DFT results

Al3InAs3Sb (space group P3m1), (11-20) face, 6.2 Å thick by HSE06 -> computed bandgap energy 1.36 eV
rubidium scandium mercury bromide (RbScHgBr6) (space group P312) by PET-OMAD-S (machine-learned potential) -> atomic volume 35.9 Å³/atom
Mn3Co3Si2 (space group R3m) by HSE03 -> net spin moment 1.75 μ_B/atom
rhombohedral Sb2Te3 (space group R-3m), Pd substituting for Sb, 1 in 14 by r2SCAN+D3(BJ) -> cell parameter a 4.251 Å, c-axis lattice parameter 30.52 Å, mean distance between the dopant and its 6 nearest neighbours 2.808 Å, change in average atomic volume -2.645 %